ωB97M-V//r2SCAN+rVV10 run on amorphous Si₃N₄, surface groups: 4.3 NH₂/nm² + 4.3 NH/nm², reaction C2H2N3* + H2O → triazole + OH* at a full inhibitor layer of 1,2,4-triazole (bound by triazole + NH2* → C2H2N3* + NH3; 3.4 per nm²), 1.16 nm² cell (remark: r2SCAN+rVV10 missed its lab check on layers' densities and losses; its edge-sharing tetrahedra may be unusually reactive; one patch of a glass that a learned potential made; the slab has a lower form) finished: reaction energy (from the separated reactants to the adsorbed products) = -1.28 eV, reaction energy (from the separated reactants to the separated products) = -0.19 eV, desorption energy of the gaseous product = 1.08 eV
transition-state theory on rev-vdW-DF2//r2SCAN+rVV10 run on clean Cu(111) surface, reaction SiH3(NSi2H6) → SiH3* + NSi2H6* at a full inhibitor layer of aniline (bound by aniline → C6H6N* + ½ H2; 5.4 per nm²), 1.48 nm² cell, gas at 10 Pa (remark: not checked against measurements; from a constrained structure, not a true saddle; the top may be a constrained point on the way into the layer; with estimated vibrations) finished: log10 of the rate constant of the reaction from the adsorbed state in s⁻¹ (250 °C) = -38.9
r2SCAN+rVV10 run on amorphous HfO₂ with 6.7 OH/nm², reaction O-H* + HfCl4 → O-HfCl3* + HCl at a full inhibitor layer of 1,2,4-triazole (bound by triazole + OH* → C2H2N3* + H2O; 4.2 per nm²), less one molecule per cell,, 1.19 nm² cell (remark: an unconfirmed saddle; one patch of a glass that a learned potential made) finished: reacting H-Cl distance at the transition state = 1.33 Å, reacting Hf-O distance at the transition state = 1.93 Å, reacting O-H distance at the transition state (shortest of 3) = 0.97 Å, reacting O-H distance at the transition state (longest of 3) = 3.54 Å, reacting Hf-Cl distance at the transition state = 2.63 Å
transition-state theory on optB88-vdW//r2SCAN+rVV10 run on clean W(110) surface, reaction [C4H9S]* + MoCl5 → Cl* + [C4H9S]MoCl4 at a full inhibitor layer of butanethiol (bound by BuSH → C4H9S* + ½ H2; 6.1 per nm²), 1.48 nm² cell, gas at 10 Pa (remark: not checked against measurements; each molecule is taken to wait as the bound ion; from a constrained structure, not a true saddle; the top may be a constrained point on the way into the layer; with estimated vibrations) finished: log10 of the reaction probability per collision (400 °C) = -21.0